DFT results

a-InGaZnO (In:Ga:Zn = 1:3:6), O atom (bonded to 2 Ga and 1 Zn; 2.92 Å from the defect) at an O vacancy (charge 0; the missing O was bonded to 4 Zn; nearest metals Zn at 1.6 Å, Zn at 1.8 Å, Zn at 1.8 Å, Zn at 2.9 Å and Zn at 3.1 Å) / HSE06 on r2SCAN geometries (remark: such values missed their lab check; a learned potential made the glass) / ¹⁷O quadrupolar coupling constant C_Q 5.67 MHz
amorphous In-Ga-O with In:Ga = 1:2, O atom (bonded to 1 In and 2 Ga at 1.81 to 2.10 Å), melt-quench model no. 4, without defects / LAK on r2SCAN geometries (remark: such values missed their lab check; a learned potential made the glass) / ¹⁷O quadrupolar coupling constant C_Q 5.43 MHz
a-InGaZnO (In:Ga:Zn = 2:1:3), O atom (bonded to 2 In, 1 Ga and 1 Zn; 3.56 Å from the defect) at an O vacancy (charge 0; the missing O was bonded to 1 In and 2 Zn; nearest metals Zn at 1.2 Å, In at 1.8 Å, Zn at 2.5 Å, Zn at 3.3 Å and Zn at 3.3 Å) / LAK on r2SCAN geometries (remark: such values missed their lab check; a learned potential made the glass) / ¹⁷O quadrupolar coupling constant C_Q 1.80 MHz
amorphous In-Zn-O with In:Zn = 1:1, O atom (bonded to 3 In and 1 Zn; 3.18 Å from the defect) at interstitial H (charge +1; as a hydroxyl; nearest metals Zn at 2.5 Å, Zn at 2.6 Å, Zn at 2.6 Å, In at 2.6 Å and In at 2.8 Å) / HSE06 on r2SCAN geometries (remark: such values missed their lab check; a learned potential made the glass) / ¹⁷O quadrupolar coupling constant C_Q -3.22 MHz
a-InGaZnO (In:Ga:Zn = 1:3:2), O atom (bonded to 2 In, 1 Ga and 1 Zn; to 2 In and 1 Ga without the defect; 3.21 Å from the defect) at interstitial H (charge +1; as a hydroxyl; nearest metals Ga at 2.4 Å, Ga at 2.5 Å, Ga at 2.5 Å, Zn at 2.6 Å and In at 3.1 Å) / LAK on r2SCAN geometries (remark: such values missed their lab check; a learned potential made the glass) / ¹⁷O quadrupolar coupling constant C_Q 3.25 MHz
non-crystalline InGaZnO4 formed by cooling at 3 kelvin per picosecond, O atom (bonded to 2 In and 1 Ga; 3.77 Å from the defect) at an O vacancy with one H 4.4 Å away (charge +1; as H on metal; the missing O was bonded to 2 Ga and 1 Zn; the metals nearest to the vacant site are Ga at 1.8 Å, Ga at 2.0 Å, Zn at 2.7 Å, Zn at 2.9 Å and Zn at 3.2 Å) / LAK on r2SCAN geometries (remark: such values missed their lab check; a learned potential made the glass) / ¹⁷O quadrupolar coupling constant C_Q 5.41 MHz
amorphous Ga-Zn-O with Ga:Zn = 1:2, O atom (bonded to 1 Ga and 3 Zn; to 1 Ga and 2 Zn without the defect; 3.48 Å from the defect) at an O vacancy holding one H (charge -1; as H on metal; the missing O was bonded to 3 Ga; nearest metals Ga at 1.5 Å, Ga at 1.9 Å, Ga at 2.0 Å, Zn at 2.5 Å and Zn at 3.4 Å) / r2SCAN meta-GGA (remark: such values missed their lab check; a learned potential made the glass; it may ionize in a larger cell; metals trap two of the electrons, and in HSE06 such forms are almost never as stable as charge +1) / ¹⁷O quadrupolar coupling constant C_Q 2.58 MHz / quadrupolar asymmetry parameter ηQ 0.84
amorphous Ga-Zn-O with Ga:Zn = 2:1, O atom (bonded to 3 Ga; 3.35 Å from the defect) at an O vacancy holding one H (charge -1; as H on metal; the missing O was bonded to 2 Ga and 1 Zn; nearest metals Zn at 1.8 Å, Ga at 1.8 Å, Ga at 2.4 Å, Ga at 3.0 Å and Ga at 3.2 Å) / LAK on r2SCAN geometries (remark: such values missed their lab check; a learned potential made the glass; it may ionize in a larger cell; metals trap two of the electrons) / ¹⁷O quadrupolar coupling constant C_Q 3.78 MHz
amorphous In-Ga oxide (In:Ga = 1:1), O atom (bonded to 1 In and 2 Ga at 1.86 to 2.17 Å), defect-free, quenched sample 8 / LAK on r2SCAN geometries (remark: such values missed their lab check; a learned potential made the glass) / ¹⁷O quadrupolar coupling constant C_Q 4.74 MHz
amorphous Ga-Zn oxide (Ga:Zn = 5:1), O atom (bonded to 2 Ga and 1 Zn; 3.26 Å from the defect) at interstitial H (charge +1; as a hydroxyl; nearest metals Ga at 2.4 Å, Ga at 2.4 Å, Ga at 2.8 Å, Ga at 3.0 Å and Ga at 3.1 Å) / HSE06 on r2SCAN geometries (remark: such values missed their lab check; a learned potential made the glass) / ¹⁷O quadrupolar coupling constant C_Q 4.66 MHz
amorphous Ga-Zn-O with Ga:Zn = 1:1, O atom (bonded to 2 Ga and 1 Zn; 2.75 Å from the defect) at interstitial H (charge +1; as a hydroxyl; nearest metals Zn at 2.2 Å, Ga at 2.3 Å, Zn at 2.4 Å, Zn at 2.6 Å and Ga at 2.6 Å) / LAK on r2SCAN geometries (remark: such values missed their lab check; a learned potential made the glass) / ¹⁷O quadrupolar coupling constant C_Q 4.64 MHz
a-InGaZnO (In:Ga:Zn = 3:2:1), O atom (bonded to 1 In, 1 Ga and 1 Zn; to 1 In, 2 Ga and 1 Zn without the defect; 2.69 Å from the defect) at interstitial H (charge +1; as a hydroxyl; nearest metals Ga at 2.5 Å, In at 2.6 Å, In at 2.7 Å, In at 2.8 Å and In at 2.8 Å) / LAK on r2SCAN geometries (remark: such values missed their lab check; a learned potential made the glass; the sign means little, as η is near 1) / ¹⁷O quadrupolar coupling constant C_Q -3.38 MHz
amorphous In-Ga-O with In:Ga = 2:1, O atom (bonded to 3 In and 1 Ga at 2.00 to 2.20 Å), melt-quench model no. 6, without defects / r2SCAN with semicore states (remark: such values missed their lab check; a learned potential made the glass) / ¹⁷O quadrupolar coupling constant C_Q -1.75 MHz
a-InGaZnO (In:Ga:Zn = 1:4:1), O atom (bonded to 1 In and 2 Ga; to 1 In and 3 Ga without the defect; 2.04 Å from the defect) at an O vacancy holding two H (charge +2; as one H on metal and a hydroxyl; the missing O was bonded to 1 In, 1 Ga and 2 Zn; nearest metals Zn at 1.9 Å, Zn at 2.0 Å, Ga at 2.2 Å, In at 2.4 Å and Ga at 3.5 Å) / r2SCAN meta-GGA (remark: such values missed their lab check; a learned potential made the glass; the structure isn't a minimum in HSE06) / ¹⁷O quadrupolar coupling constant C_Q 5.45 MHz / quadrupolar asymmetry parameter ηQ 0.60
a-InGaZnO (In:Ga:Zn = 3:1:1), O atom (bonded to 2 In, 1 Ga and 1 Zn; 2.22 Å from the defect) at an O vacancy with one H 4.0 Å away (charge -1; as H on metal; the missing O was bonded to 2 In and 2 Zn; the metals nearest to the vacant site are Ga at 1.6 Å, In at 1.6 Å, Zn at 2.1 Å, Ga at 3.2 Å and Zn at 3.4 Å) / r2SCAN meta-GGA (remark: such values missed their lab check; a learned potential made the glass; it may ionize in a larger cell; metals trap two of the electrons, and in HSE06 such forms are almost never as stable as charge +1) / ¹⁷O quadrupolar coupling constant C_Q 2.58 MHz / quadrupolar asymmetry parameter ηQ 0.28
a-InGaZnO (In:Ga:Zn = 2:3:1), O atom (bonded to 2 In, 1 Ga and 1 Zn; 3.17 Å from the defect) at an O vacancy with one H 4.2 Å away (charge -1; as H on metal; the missing O was bonded to 2 In and 2 Ga; the metals nearest to the vacant site are In at 1.6 Å, Zn at 1.8 Å, Ga at 1.9 Å, Ga at 3.1 Å and Ga at 3.6 Å) / HSE06 on r2SCAN geometries (remark: such values missed their lab check; a learned potential made the glass; it may ionize in a larger cell; metals trap two of the electrons, and in HSE06 such forms are almost never as stable as charge +1) / ¹⁷O quadrupolar coupling constant C_Q -2.59 MHz